r2SCAN predicts that an O atom (bonded to 2 In and 1 Ga; 3.64 Å from the defect) at an O vacancy holding one H (charge +1; as H on metal; the missing O was bonded to 3 In; nearest metals In at 2.2 Å, In at 2.2 Å, In at 3.0 Å, Zn at 3.2 Å and In at 3.7 Å) in amorphous InGaZnO4 of low density (4.75 g/cm³) (remark: not checked against measurements; a learned potential made the glass; without the cell's charged background, about 0.2 eV higher per unit of positive charge; with the core hole its sign may differ) has an initial-state oxygen 1s core-electron binding energy minus its mean value in the film without defects of 0.01 eV and an initial-state oxygen 1s core-electron binding energy minus that of the same atom without the defect of 0.02 eV.
PBEsol on r²SCAN geometries predicts that interstitial Li at the coherent twin boundary on (111) in GaSb in F-43m (a rotation twin, charge +1) (remark: not checked against measurements) has a minimum segregation energy over sites in the planar fault, for the side of the polar fault on which the defect has the lower energy, negative if bound to the fault of -0.012 eV.